ωB97M-V//ωB97X-D3(BJ) run on PtO⁺ + F dissociation pathway of isolated PtOF⁺ (remark: not checked against measurements) finished: dissociation energy at 0 K = 2.66 eV
RPBE//rev-vdW-DF2 run on NH2NH adsorbed on the (0001) face of ruthenium with an existing adlayer of 2.5 acac/nm², 1.59 nm² cell, acac: acetylacetonate (remark: the same calculation in rev-vdW-DF2 missed its lab check on clean surfaces) finished: formation energy (against NH3(g) and H2(g)) = 1.04 eV
HSE06 on r2SCAN geometries run on In2O3 with an amorphous structure, O atom (bonded to 4 In at 2.11 to 2.30 Å) (the higher in coupling of 2 such), defect-free, quenched sample 3 (remark: such values missed their lab check; a learned potential made the glass) finished: quadrupole coupling C_Q of ¹⁷O = 2.43 MHz
B2GP-PLYP-D3(BJ)//ωB97X-D3(BJ) run on the gas-phase ion-pair formation e⁻ + GeH3(NMe2) → GeH2(NMe2)⁺ + H⁻ + e⁻ (remark: not checked against measurements) finished: thermochemical threshold energy at 0 K = 9.13 eV
r2SCAN + T-matrix and Boltzmann transport run on diamond (C), substitutional In atom (In_{C}), charge +1, 2 unpaired electrons, no free-carrier scattering, 1e20 defects/cm³ (remark: this method missed its lab check on dopants that give free carriers; leaves out scattering by the defect's spin or reorientation; rough, as its spin state depends on the k-points) finished: lattice thermal conductivity at 300 K (with only the defect's mass change) = 530 W/(m K), lattice thermal conductivity at 300 K (with only the defect's force-constant change) = 489 W/(m K)
rev-vdW-DF2//r2SCAN+rVV10 run on amorphous Al2O3 with 7.2 OH per 100 Å² of surface, pinacolborane adsorbed, 1.11 nm² cell (remark: not checked against measurements; includes a surface proton's move; one patch of a glass that a learned potential made; the slab has a lower form) finished: molecular adsorption energy (negative if bound) = -1.08 eV
ωB97X-D3(BJ) run on gaseous WH2F2⁺, doublet, cation of: difluorodihydridotungsten finished: Hirshfeld charge on the W atom = 1.08 e, Hirshfeld charge on each H atom = 0.02 e, Hirshfeld charge on each F atom = -0.06 e, Hirshfeld spin population on the W atom = 0.96, Hirshfeld spin population on each H atom = 0.02, Hirshfeld spin population on each F atom = 0.01
transition-state theory on rev-vdW-DF2//r2SCAN+rVV10 run on non-crystalline Si3N4 with 4.3 NH2 and 4.3 NH groups per square nanometre and MoO2Br grafted onto N by reaction of MoO2Br2 with a surface N-H group (HBr released), reaction MoO2Br* + H2 → MoHO2* + HBr, 1.16 nm² cell, gas at 10 Pa (remark: not checked against measurements; its edge-sharing tetrahedra may be unusually reactive; one patch of a glass that a learned potential made; the adsorbed by-product has given its proton to another atom; the precursor's own reaction is doubtful; the slab has a lower form) finished: log10 of the reverse rate constant in s⁻¹ (250 °C) = 8.2, Arrhenius activation energy of desorption of the gaseous product (250 °C) = 0.59 eV, log10 of the rate constant of desorption of the gaseous product in s⁻¹ (250 °C) = 9.8
DFT (PBEsol) run on B4ReY (space group Pbam), r2SCAN structure, axes c < a < b finished: mean Fermi velocity = 3.35 ×10⁵ m/s
DFT (r2SCAN) run on Si2W (space group I4/mmm), brittle cleavage parallel to the (112) crystallographic plane, C11b structure, cut between atomic planes 0.67 Å apart, with Si outermost on both sides finished: traction (at a rigid opening of 0.15 Å) = 22.3 GPa, traction (at a rigid opening of 0.3 Å) = 35.5 GPa, traction (at a rigid opening of 0.45 Å) = 42.6 GPa, traction (at a rigid opening of 0.6 Å) = 45.4 GPa, traction (at a rigid opening of 0.67 Å) = 45.6 GPa, traction (at a rigid opening of 0.8 Å) = 44.5 GPa
ωB97M-V/C-PCM//B3LYP-D4 run on cleavage of the Ge–Ge bond in the Ge cluster model GeH(GeH3)(OH)-GeH3 by aqueous OH⁻, 3 further explicit waters, etchant at 1 mol/L, associative path (remark: this method missed its lab check; ωB97M-V's barriers for Ge and SiGe are far above those from measured etch rates) finished: Gibbs energy barrier at 25 °C (largest rise from the reactants or any minimum reached first) = 70.1 kJ/mol, log10 of the Eyring rate per bond in s⁻¹ (25 °C, 1 mol/L of etchant) = 0.5
PBE0-D3(BJ) run on gas-phase reaction Sb(SiMe3)3 + H2O → Sb(SiMe3)2(OH) + SiHMe3 (remark: not checked against measurements) finished: reaction enthalpy at 298 K = 73.8 kJ/mol, reaction entropy at 298 K and 1 bar = 49 J/(mol K)
transition-state theory on HSE06-D3(BJ)//r2SCAN+rVV10 run on amorphous SiO2 with 4.1 OH per nm², 1,2,4-triazole adsorbed, 1.45 nm² cell, gas at 10 Pa (remark: not checked against measurements; one patch of a glass that a learned potential made; the slab has a lower form) finished: log10 of the equilibrium fractional coverage by the intact molecule, ignoring reactions (250 °C) = -1.9
r2SCAN+rVV10 run on clean Si0.5Ge0.5(001)-2×1, reaction PH3(g) → PH2* + H* (dissociative adsorption) at the two atoms of one dimer (bare Si and bare Si), 2.46 nm² cell (remark: one random arrangement of the alloy) finished: zero-point correction to the activation barrier (from the adsorbed state) = -0.10 eV, zero-point correction to the transition-state energy (relative to the separated reactants) = 0.00 eV, zero-point correction to the adsorption energy before reaction = 0.09 eV, zero-point correction to the reaction energy (from the separated reactants to the product) = 0.06 eV
scalar-relativistic PBE0 run on isolated neutral Be–Cl atom pair, lowest electronic state found, relative to the separate atoms (remark: not checked against measurements) finished: interaction energy (0.7 Å apart) = 84.00 eV, interaction energy (0.8 Å apart) = 56.09 eV, interaction energy (0.9 Å apart) = 36.30 eV, interaction energy (1 Å apart) = 21.97 eV, interaction energy (1.1 Å apart) = 12.06 eV, interaction energy (1.2 Å apart) = 5.484 eV
DFT (r2SCAN) run on a Si vacancy with added 2 H near the interface of Si3N4 on Si(001), 3.8 Å into the Si from interface 1 (remark: one site in one model; the defect moves or rebonds away from this site; includes a wider rearrangement of the stack; the carrier is trapped on other atoms nearby; not checked against measurements) finished: binding energy (positive if bound) relative to 2 free H atoms (charge -1 before and after) = 5.54 eV, binding energy (positive if bound) relative to 2 free H atoms (Fermi level at mid-gap of Si) = 5.73 eV